DFT results

With r²SCAN+U, we obtain for Tl2NpF6 in Cmcm a site moments (Np) of 2.61 μB.